First-principles data

[HSE06-D3//r2SCAN+rVV10] EtI adsorbed on Si(100)-(2×1), with one H on each dimer atom, undissociated, 0.85 molecules/nm² (remark: not checked against measurements): adsorption energy (negative if bound) = -0.44 eV
[optB88-vdW//rev-vdW-DF2] CH3 on the Ru/Si-terminated CsCl-type RuSi(110) surface (remark: the same calculation in rev-vdW-DF2 missed its lab check): adsorption energy (negative if bound) = -1.80 eV, formation energy (against CH4(g) and H2(g)) = 0.61 eV
[ωB97M-V//r2SCAN+rVV10] CO adsorbed on hydroxylated anatase TiO2(001), with 4.7 terminal OH per nm², coverage 0.78 per nm², intact (remark: not checked against measurements; the real surface's reconstruction is left out): adsorption energy (negative if bound) = -0.23 eV
[r2SCAN+rVV10] TiI4 on bare alpha-Al2O3(0001), undissociated, 0.73 molecules/nm² (remark: not checked against measurements; partly dissociated, with a bond stretched by over 18%; at best metastable, as a reacted form is lower in r2SCAN+rVV10): adsorption energy (negative if bound) = -3.10 eV
[r2SCAN+rVV10] hydroxylated monoclinic HfO2(001) (7.6 bridging OH per nm²) with adsorbed HfCl4, undissociated, 0.95 molecules/nm² (remark: not checked against measurements; partly dissociated, with a bond stretched by over 18%): adsorption energy (negative if bound) = -2.85 eV
[ωB97M-V//r2SCAN+rVV10] atomic F adsorbed on a free monolayer of MoSe2, coverage 0.66 per nm² (remark: not checked against measurements): adsorption energy (negative if bound) = -1.25 eV, adsorption energy (against half a free F2 molecule) = -0.43 eV
[r2SCAN+rVV10] SiMe4 adsorbed on amorphous SiO2 with 4.1 OH per nm², undissociated, 0.69 molecules/nm² (remark: this method missed its lab check; one small patch, and a learned potential made the glass; the surface is metastable, as it has a lower form): adsorption energy (negative if bound) = -0.63 eV
[optB88-vdW//rev-vdW-DF2] MoF6 adsorbed on Mo(110) precovered with 3.6 CH3 per nm², 1.12 nm² cell (remark: the same calculation in rev-vdW-DF2 missed its lab check on clean surfaces; it may split as it lands): adsorption energy (negative if bound) = -3.05 eV, change in adsorption energy from the clean surface (positive if weaker) = -0.24 eV
[RPBE] otherwise bare TiN(100) slab with adsorbed methanol, undissociated, 0.86 molecules/nm² (remark: the same calculation in r2SCAN+rVV10 missed its lab check; the program warned about an electronic state): adsorption energy (negative if bound) = -0.21 eV
[rev-vdW-DF2] NH3 adsorbed on Ru(0001) in the presence of 1.3 preadsorbed ethylbenzene molecules per nm², 1.59 nm² cell, PhEt: ethylbenzene (remark: this method missed its lab check on clean surfaces): adsorption energy (negative if bound) = -0.99 eV
[optB88-vdW//rev-vdW-DF2] CH3N(CH3)CH2CHCH2 on the Al-terminated (001) surface of θ-phase CuAl2 (remark: the same calculation in rev-vdW-DF2 missed its lab check): adsorption energy (negative if bound) = -2.04 eV, formation energy (against CH4(g), NH3(g) and H2(g)) = 3.26 eV
[r2SCAN+rVV10//rev-vdW-DF2] atomic F adsorbed on Ni-terminated δ-Ni2Si(100) (axes b < a < c) (remark: the same calculation in rev-vdW-DF2 missed its lab check): adsorption energy (negative if bound) = -4.58 eV, formation energy (against HF(g) and H2(g)) = -0.91 eV
[RPBE-D3//r2SCAN+rVV10] SiPh(OMe)3 adsorbed on β-Si3N4(0001) with 6.0 NH2 and 6.0 NH per nm², undissociated, 0.67 molecules/nm² (remark: not checked against measurements): adsorption energy (negative if bound) = -0.81 eV
[rev-vdW-DF2//r2SCAN+rVV10] Si(nPr)(OMe)3 adsorbed on Si0.5Ge0.5(100)-(2×1), with one H on each dimer atom, undissociated, 0.41 molecules/nm² (remark: not checked against measurements; one random arrangement of the alloy): adsorption energy (negative if bound) = -0.47 eV
[r2SCAN+rVV10//rev-vdW-DF2] HCl adsorbed on Al/Sc-terminated Al3Sc(111) (remark: the same calculation in rev-vdW-DF2 missed its lab check; some starts fell apart, so it may be short-lived): adsorption energy (negative if bound) = -0.39 eV
[rev-vdW-DF2//r2SCAN+rVV10] SiMe4 adsorbed on bare amorphous InGaZnO4, coverage 0.86 per nm², intact (remark: not checked against measurements; one small patch, and a learned potential made the glass): adsorption energy (negative if bound) = -0.62 eV